With HLE17, we obtain for Te4As3PI4 [P3m1] (+0.8% uniaxial strain along [1-100]) a computed smallest direct gap of 1.213 eV.
Calculations on orthorhombic Zn$_4$CdMgO$_6$ [Pmm2, #25] with DFT (r2SCAN) yield a volume of 12.5 Å³ per atom.